Calculated properties

crystal & case & functional & remark & site-projected s spin magnetisation (PAW sphere) [electrons] & p spin population ρp inside the atom's PAW sphere [electrons] & d-orbital spin population in the atom's PAW sphere [electrons] \\
\hline
amorphous InGaZnO4 with a low mass density of 5.24 g cm⁻³ & Zn atom (neighbours O at 1.87, 1.91 and 1.93 Å; nearest metal Ga at 3.16 Å; 2.49 Å from the defect) at interstitial H (charge 0; as H on metal; nearest metals Zn at 1.7 Å, In at 2.2 Å, Zn at 2.5 Å, Ga at 2.8 Å and In at 3.1 Å) & LAK on r2SCAN geometries & a learned potential made the glass; the structure isn't a minimum in HSE06; this form is never the stable one in HSE06 & -0.002 & -0.002 & 0.003 \\